{"compound": "Ga₂AuRh₄Cr", "space_group": "P4/mmm", "method": "DFT-r2SCAN", "avg. Bader vol. (Cr) [Å3]": 9.4, "avg. Bader vol. (Rh) [Å3]": 15.8, "avg. Bader vol. (Au) [Å3]": 17.4, "avg. Bader vol. (Ga) [Å3]": 11.3}